1. gaseous dimanganese decacarbonyl (Mn2(CO)10), Mn atom (bonded to 5 C and Mn; one of 2 alike), single molecule in vacuum: r2SCAN ΔSCF on r2SCAN+rVV10 geometries (remark: its lab check passed, but lacked some of these elements; less sure for a transition metal in a compound) core-level Mn 2p3/2 binding-energy shift (relative to Mn bonded to 8 C in gaseous Mn(MeCp)(CO)3) 0.81 eV, initial-state part of the Mn 2p3/2 shift (relative to Mn bonded to 8 C in gaseous Mn(MeCp)(CO)3) 1.12 eV, final-state (screening) part of the Mn 2p3/2 shift (relative to Mn bonded to 8 C in gaseous Mn(MeCp)(CO)3) -0.31 eV